Crystal & Symmetry & System & Functional & Remark & Result \\
\hline
non-crystalline InGaZnO$_4$ formed by cooling at 270 kelvin per picosecond & - & O atom (bonded to 1 In and 2 Ga; 2.66 Å from the defect) at interstitial H (charge -1; as H on metal; nearest metals Zn at 1.6 Å, Zn at 2.0 Å, In at 2.7 Å, Ga at 2.8 Å and Zn at 3.1 Å) & DFT-r2SCAN & not checked against measurements; a learned potential made the glass; usually not the lowest form at this charge; includes a lasting rearrangement of the glass; without the cell's charged background, about 0.2 eV higher per unit of positive charge; with the core hole its sign may differ & initial-state oxygen 1s core-electron binding energy minus its mean value in the film without defects -0.15 eV; initial-state O 1s core-level binding energy shift relative to the same atom in the defect-free structure -0.08 eV \\
Al substituting for one Rh atom at a depth of 2.2 Å in Rh(111) & - & - & RPBE on rescaled rev-vdW-DF2 geometries & the same calculation in rev-vdW-DF2 missed its lab check on pure metals & ΔE$_{sub}$ (Al from Al(s), Rh to Rh(s)) -2.10 eV; energy of the impurity at this site relative to the same kind of site 4.3 Å deep (negative means more stable here) -0.41 eV \\
a 5-atom Ti cluster on bare cubic TaN(100), distorted & - & lowest form found, unreacted with the surface & r2SCAN+rVV10 & this method missed its lab check; a larger cell may hold a lower, longer shape; rests on an intact structure that is metastable against reacting with the surface; the slab's magnetism may be an artefact; a soft, vacancy-free slab, unlike the real crystal & per-atom dissociation energy of the supported cluster into isolated adatoms 0.99 eV; adatom detachment energy (one atom, final state an isolated adatom) 1.09 eV; energy per atom relative to the bulk metal 0.43 eV; average binding energy per atom of the supported cluster, free-atom reference (positive = bound) 4.45 eV; dissociation energy into adsorbed 3-atom and 2-atom clusters 1.90 eV \\
wurtzite Ga0.75Sc0.25N with Al on 33.3% of the cation sites & - & stress-free, one quasi-random Ga20Al16Sc12N48 cell & DFT (LDA) & not checked against measurements & electromechanical coupling coefficient k_t² 11.7 % \\
orthorhombic Si$_2$N$_2$O & #36 & silicon vacancy ($\mathrm{V_{Si}}$), net spin 0 μB at charge -2 and 1 μB at charge -3, in a metastable form at charge -2 & HISS & a lower electronic state was found; the carrier changes its orbital on the way; one vibration describes it poorly; such barriers missed their lab check, and real ones can be far lower & electron capture barrier from Marcus theory (initial charge state -2) 0.00 eV \\
amorphous In-Zn oxide (In:Zn = 5:1) & - & nearest metal to an H on metal at interstitial H (charge -1) & r2SCAN ΔSCF & not checked against measurements; a learned potential made the glass; without the cell's charged background, about 0.2 eV higher per unit of positive charge; some sites include a lasting rearrangement of the glass; most sites probably have a lower form & In 3d BE shift vs. the defect-free film's In mean (average of 7 In sites) -0.21 eV; lowest shift in In 3d core-electron binding energy (ΔCEBE) among 7 indium sites, measured from the indium mean in the defect-free film -0.77 eV; highest In 3d core-level shift among 7 In sites, relative to the mean In 3d binding energy of the defect-free film 0.20 eV; mean In 3d binding-energy shift of the 3 sites coordinated by 4 O and 1 H, referenced to the mean for In in the defect-free film -0.30 eV; mean In 3d binding-energy shift of the 4 sites coordinated by 5 O and 1 H, referenced to the mean for In in the defect-free film -0.15 eV \\
amorphous In-Zn mixed oxide with a molar In-to-Zn ratio of 1:1 & - & O atom (neighbours In at 2.09 Å (which has 5 O), In at 2.19 Å (6 O), In at 2.28 Å (6 O), In at 2.34 Å (5 O); 2.37 Å from the defect) at an O vacancy (charge +2; the missing O was bonded to 3 In and 1 Zn; nearest metals Zn at 2.1 Å, In at 2.2 Å, In at 2.5 Å, In at 2.7 Å and Zn at 3.4 Å), 1 eV broadening, energy scale calibrated to ZnO's measured peak & r2SCAN with a full core hole & not checked against measurements; a learned potential made the glass & O K-edge absorption cross section at the 1st of 3 peaks 1.10 Mb; cross section at the 2nd of 3 maxima in the O K-edge NEXAFS 0.73 Mb; O K-edge absorption cross section at the 3rd of 3 peaks 0.38 Mb \\
AlH(CH$_3$) adsorbed on Ru-precovered (22.3 nm⁻²) Al-terminated RuAl(100) & - & 1.07 nm² cell & rev-vdW-DF2 & this method missed its lab check on clean surfaces; a bond is so stretched that an adsorbate may be little more than its pieces; the program warned about an electronic state; the layer is metastable & formation energy using bulk aluminum and the gas-phase CH$_4$ molecule as references -2.66 eV; ΔΔE_ads vs. clean surface (positive = weaker binding) -2.85 eV \\
freestanding (001)-oriented nonpolar Pbcn HfO$_2$ thin film with a thickness of 8 cation layers & - & indexed on a 4.9 × 5.7 × 5.2 Å cell, bare & one-shot HSE06 on r2SCAN+rVV10 orbitals and geometries & not checked against measurements & surface energy (mean of both faces) 1.7 J m⁻²; energy above the bulk monoclinic (P21/c) polymorph 425.9 meV per cation; parent bulk phase energy with the monoclinic (P21/c) bulk set to zero 65.4 meV per cation \\
clean (111) surface of platinum & - & reaction MoO2Br2 → MoO2Br* + Br*, 1.07 nm² cell & rev-vdW-DF2//r2SCAN+rVV10 & not checked against measurements; its electronic state is in doubt & reaction energy to the adsorbed products, relative to the separated reactants -1.87 eV \\
gas-phase dissociation Me2SO2⁻ (in loosely held pieces) → CH3SO2CH2 + H⁻ & - & parent molecule: dimethyl sulfone & ωB97M-V//ωB97X-D3(BJ) & not checked against measurements; the ion is at best metastable; a dipole-bound anion wouldn't show in this basis & energy change on dissociation at 0 K 3.28 eV \\
pristine TiN(100) & - & N atom (bonded to 2 C and Zr, and to Ti of the surface; N-C 1.46 Å, N-Zr 2.20 Å, N-surface Ti 2.27 Å) of intact adsorbed ZrCp(NMe2)3, coverage 0.86 per nm² & r2SCAN on r2SCAN+rVV10 geometries & - & ground-state Bader charge of N -1.29 e; Bader charge on N in the core-hole state, including the charge of the hole -1.22 e; adsorbate Bader electron gain in the core-hole state (overstates charge transfer) 0.69 \\
clean (111) surface of copper & - & TaCl5 adsorbed, 0.88 nm² cell, gas at 10 Pa & transition-state theory on rev-vdW-DF2//r2SCAN+rVV10 & this method missed its lab check on desorption & log10 of the fractional coverage of physisorbed or chemisorbed intact molecules in equilibrium with the gas at 250 °C, not counting reactions -4.1 \\
monolayer In$_2$S$_3$ in the α-In$_2$Se$_3$ structure & - & at -1% biaxial strain, relaxed from a polar start, fourfold metal below and sixfold above & DFT (LDA) & not checked against measurements; another form is lower than the polar one & calculated E$_g$ 1.2 eV \\
TaN(001)–amorphous HfO$_2$–TaN(001) junction with O added at an areal density of 4.8 nm⁻² & - & O atom (bonded to 4 Hf at 2.06 to 2.56 Å; 3.8 Å into the amorphous HfO2 from the electrode's outer plane) in a stack & r2SCAN ΔSCF & atoms' shifts narrowly missed their lab check; one small model of the interface; the stack has a lower, rebuilt form; the oxide's binding energies are probably too high & O 1s XPS peak position in binding energy (E$_F$ = 0, calibrated to one measured peak) 531.38 eV \\
L12 Al3Sc & Pm-3m & Ga on Al's site & DFT-PBEsol & not checked against measurements & formation energy change ΔE$_{form}$ for a -1.5% hydrostatic change in cell volume -9 meV; formation energy change ΔE$_{form}$ for a +1.5% hydrostatic change in cell volume 8 meV; formation energy relative to the unstrained crystal at -2% biaxial strain in the (001) plane, most stable orientation -22 meV; formation energy relative to the unstrained crystal at +2% biaxial strain in the (001) plane, most stable orientation 12 meV; E$_{form}$(ε = -1%) − E$_{form}$(ε = 0), uniaxial σ ∥ [100], lowest-energy orientation -5 meV; E$_{form}$(ε = +1%) − E$_{form}$(ε = 0), uniaxial σ ∥ [100], lowest-energy orientation 2 meV \\